Computed values

## Hf2PtGa2 in C2/m, No. 12, (001) facet, t_film = 8.6 Å
r2SCAN meta-GGA results
surface energy: 1.87 J/m^2

## Ag2CuInSe4 in I-42m, No. 121, (100) facet, t_film = 7.1 Å
optB88-vdW results
remark: doubtful: it includes the strain energy of another functional's geometry
surface energy: 0.32 J/m^2

## V3SiC in Pnma, No. 62, (001) facet, t_film = 22.2 Å
rev-vdW-DF2 results
remark: doubtful: it includes the strain energy of another functional's geometry
surface energy: 2.99 J/m^2

## Mg4La2PtPd in Amm2, No. 38, (010) facet, t_film = 10.7 Å
r²SCAN+D3(BJ)+SOC results
remark: doubtful: it includes the strain energy of another functional's geometry
surface energy: 1.23 J/m^2

## BaLaAu4 in I-4m2, No. 119, (100) facet, t_film = 4.2 Å
SevenNet-l3i5 (machine-learned potential) results
surface energy: 0.45 J/m^2

## Y4SiGeS2 in I-4m2, (100) surface, 11.3 Å film
r2SCAN meta-GGA results
surface energy: 0.79 J/m^2

## La2NiZnO6 in R-3, No. 148, (11-20) facet, t_film = 5.5 Å
r2SCAN meta-GGA results
surface energy: 1.23 J/m^2

## Ti2Pt in I4/mmm, No. 139, (100) facet, t_film = 11.0 Å
PET-MAD-S 1.6 (machine-learned potential) results
surface energy: 2.46 J/m^2

## HfTi6Sn4 in R-3m, No. 166, (10-11) facet, t_film = 9.5 Å
HSE06 hybrid DFT results
remark: doubtful: it includes the strain energy of another functional's geometry
surface energy: 1.73 J/m^2

## AgCu4 in I4/mmm, No. 139, (110) facet, t_film = 7.5 Å
HSE06 hybrid DFT results
remark: doubtful: it includes the strain energy of another functional's geometry
surface energy: 1.18 J/m^2

## TiRuSi in Pnma, No. 62, (100) facet, t_film = 6.0 Å
DFT (PBEsol) results
surface energy: 2.74 J/m^2

## KSrBi in P63/mmc, (10-10) surface, 20.4 Å film
GAM results
remark: doubtful: it includes the strain energy of another functional's geometry
surface energy: 0.60 J/m^2

## TaSn in P2_13, No. 198, (001) facet, t_film = 10.8 Å
optB88-vdW results
surface energy: 1.20 J/m^2

## Y5Cu4Al in P4/mmm, No. 123, (110) facet, t_film = 9.7 Å
HSE06 hybrid DFT results
remark: doubtful: it includes the strain energy of another functional's geometry
surface energy: 1.16 J/m^2

## Au6Sn2Bi in C2/c, No. 15, (001) facet, t_film = 3.5 Å
r2SCAN meta-GGA results
surface energy: 0.63 J/m^2

## CsRbH2Cl4 in I422, (100) surface, 14.3 Å film
HISS+SOC results
remark: doubtful: it includes the strain energy of another functional's geometry
surface energy: 0.05 J/m^2

## Sc2Ni2Si in Immm, No. 71, (100) facet, t_film = 7.8 Å
DFT-LDA results
remark: doubtful: it includes the strain energy of another functional's geometry
surface energy: 1.98 J/m^2

## Co3GaAl2 in P4/mmm, (110) surface, 4.0 Å film
HSE06 hybrid DFT results
remark: doubtful: it includes the strain energy of another functional's geometry
surface energy: 1.34 J/m^2

## Nb3Si2 in P4/mbm, (101) surface, 6.2 Å film
r2SCAN meta-GGA results
surface energy: 2.60 J/m^2

## LaYBi in P4/nmm, (100) surface, 4.6 Å film
r2SCAN meta-GGA results
surface energy: 0.90 J/m^2

## TiTaNbRu3 in P4mm, (110) surface, 8.6 Å film
vdW-DF2 results
remark: doubtful: it includes the strain energy of another functional's geometry
surface energy: 1.92 J/m^2

## CrFe2Al in P4/mmm, No. 123, (110) facet, t_film = 7.8 Å
SevenNet-l3i5 (machine-learned potential) results
surface energy: 1.96 J/m^2

## Nb5Cr4Fe in P4/mmm, No. 123, (110) facet, t_film = 6.5 Å
r²SCAN+rVV10 results
remark: doubtful: it includes the strain energy of another functional's geometry
surface energy: 2.62 J/m^2

## Nb2Co2In in P4/mbm, No. 127, (100) facet, t_film = 14.0 Å
r2SCAN meta-GGA results
surface energy: 2.26 J/m^2

## Ca2CuO3 in Immm, No. 71, (100) facet, t_film = 9.7 Å
PBEsol+U results
remark: doubtful: it includes the strain energy of another functional's geometry
surface energy: 1.47 J/m^2

## LaScO3 in P2_1/m, No. 11, (001) facet, t_film = 12.8 Å
r2SCAN meta-GGA results
surface energy: 0.68 J/m^2

## Y4Ag2ZnAl in R-3m, (10-10) surface, 7.3 Å film
rev-vdW-DF2 results
remark: doubtful: it includes the strain energy of another functional's geometry
surface energy: 1.33 J/m^2

## CoPt2 in I4/mmm, (110) surface, 5.7 Å film
PET-OMat-S (machine-learned potential) results
surface energy: 2.19 J/m^2

## YAg2Al in Fm-3m, No. 225, (110) facet, t_film = 9.5 Å
DFT-LDA results
remark: doubtful: it includes the strain energy of another functional's geometry
surface energy: 1.51 J/m^2

## FrSnAs in P63mc, (10-10) surface, 14.6 Å film
BEEF-vdW results
remark: doubtful: it includes the strain energy of another functional's geometry
surface energy: 0.35 J/m^2

## V3Ru in Cmcm, No. 63, (001) facet, t_film = 10.4 Å
r²SCAN+SOC results
surface energy: 3.07 J/m^2

## TiMnIrZn in F-43m, (110) surface, 8.5 Å film
r²SCAN+rVV10 results
remark: doubtful
surface energy: 2.10 J/m^2